Calculations on a (0001) surface slab of aluminum nitride (AlN) (about 15 Å thick, with Ga for the outermost Al) with PBEsol yield an IP of 4.9 eV. With PBEsol+D3(BJ), we obtain for an atomically thin sheet of ordered Cd0.5Zn0.5Cl2 (C2/m) (2 layers) an IP of 7.7 eV. With r2SCAN, we obtain for the (11-20) face of CdZnSeTe (R3m) (8.6 Å film) an IP of 5.7 eV. Calculations on a sheet of Pt2SSe3 (Pm) (2 layers) with rev-vdW-DF2 (remark: doubtful) yield an IP of 5.1 eV.